an N vacancy with added H near the interface of Si3N4 on the polar faces of GaN (1.5 Å into the amorphous Si3N4 from interface 1, the Ga face, (0001), of GaN against Si3N4) was studied in HSE06 (remark: one site in one model; shallow levels aren't counted; the passivant doesn't stay bonded at the defect; the defect moves or rebonds away from this site), where its stable charge with the Fermi level at the VBM of GaN equals 2 e and its stable charge with the Fermi level at the CBM of GaN equals 0.00 e.